Computed values

r2SCAN+U+rVV10 run on trigonal Cs3KMn2Br9 (space group No. 164) finished: per-atom electron population of the occupied Cs(5p) states = 6.0, occupied Cs 5p band center relative to the Fermi level = -7.15 eV, per-atom electron population of the occupied K(3p) states = 6.0, occupied K 3p band center relative to the Fermi level = -12.35 eV, per-atom electron population of the occupied Mn(3d) states = 5.2, occupied Mn 3d band center relative to the Fermi level = -3.86 eV
r²SCAN run on trigonal Li3CmAs2 (space group No. 164) finished: volume-normalised absorption cross-section of a small spherical particle in water over 400–700 nm = 9.3 μm²/μm³, volume-normalised absorption cross-section of a small spherical particle in water over 700–1350 nm = 1.8 μm²/μm³
r²SCAN run on monoclinic Pr3Si2S8Br (space group No. 15) finished: m*_DOS (electrons) = 2.4 mₑ, effective density of states for electrons at T = 300 K = 9.4e+19 per cm³, splitting between the lowest and second-lowest conduction bands = 0.00 eV, hole effective mass = 2.2 mₑ, valence-band density-of-states effective mass = 3.5 mₑ, valence-band effective DOS at 300 K = 1.6e+20 per cm³
r²SCAN run on tetragonal Ba2CaCeGd2Cu2Ti2O14 (space group No. 99), 155Gd Mössbauer spectroscopy finished: ⟨δ⟩ relative to the SmPd3 source = 0.60 mm/s
r²SCAN run on Ba2Cu4USe6 (space group P21/c) finished: μ_0M_s = 0.076 T
r²SCAN run on orthorhombic La2CoSn4 (space group No. 38) finished: average QTAIM atomic volume of La = 24.1 Å³, average QTAIM atomic volume of Co = 16.6 Å³, average QTAIM atomic volume of Sn = 30.3 Å³
r²SCAN run on hexagonal Zr5Al (space group No. 189) finished: bare conduction-electron plasma energy E_p = 2.56 eV, minimum Drude plasma frequency over polarization directions = 2.38 eV, position of the lowest plasmon resonance = 16.10 eV, −ε′/ε″ (633 nm) = 0.25, solar absorptance α_s (opaque) = 37 %, T_vis of a 10 nm film = 19 %
r²SCAN run on tetragonal ScTi2Co2 (space group No. 139) finished: 11 component of the elastic stiffness tensor in Voigt notation = 181 GPa, 12 component of the elastic stiffness tensor in Voigt notation = 121 GPa, 13 component of the elastic stiffness tensor in Voigt notation = 114 GPa, 33 component of the elastic stiffness tensor in Voigt notation = 188 GPa, 44 component of the elastic stiffness tensor in Voigt notation = 34.1 GPa, 66 component of the elastic stiffness tensor in Voigt notation = 74.5 GPa
r²SCAN run on orthorhombic VRuIr2 (space group No. 40) finished: N(E_F) including spin-orbit coupling = 0.74 per eV per atom, SOC-corrected cohesive energy = 6.32 eV/atom
r²SCAN run on orthorhombic LiMg2HgF8 (space group No. 65) finished: m*_DOS (electrons) = 15 mₑ, effective density of states for electrons at T = 300 K = 1.4e+21 per cm³, separation between the lowest conduction band and the next one of the same spin = 4.24 eV, hole effective mass = 1.7 mₑ, valence-band density-of-states effective mass = 8.8 mₑ, valence-band effective DOS at 300 K = 6.6e+20 per cm³
r²SCAN run on orthorhombic Sc5RuIn2 (space group No. 55) finished: ruthenium electric field gradient (V_zz) = -9.85 ×10²¹ V/m², Ru-site field-gradient asymmetry parameter = 0.48, unsigned quadrupole coupling constant (QCC) of Ru = 110 MHz, highest-frequency Ru NQR line = 31.6 MHz, indium electric field gradient (V_zz) = 12.1 ×10²¹ V/m², In-site field-gradient asymmetry parameter = 0.21
r²SCAN run on Au2AsP2 (space group C2/m) finished: bulk modulus = 89 GPa
r²SCAN run on cubic FeCo10B3 (space group No. 225) finished: μ_0M_s = 1.47 T, P(E_F) = -68 %
r²SCAN run on Ba2Mg3Au2 (space group C2/m) finished: theoretical energy band gap = 0.00 eV
r2SCAN+rVV10 shifted to the HSE06 gap run on monoclinic KRaVS4 (space group No. 11) finished: theoretical absorption onset relative to the band gap = 0.19 eV, lowest photon energy with direct absorption coefficient α_dir ≥ 10 μm⁻¹ = 2.92 eV, optical absorption coefficient for vertical transitions at a wavelength of 589 nm = 0.00 per μm, theoretical maximum power conversion efficiency of a 0.5 μm thick solar cell from direct absorption = 8.0 %
r2SCAN+rVV10 run on triclinic CsPuBr5 (space group No. 2) finished: energy separation between the spin-up and spin-down valence band maxima = 0.25 eV, opposite-spin CBM relative to the overall CBM = 1.14 eV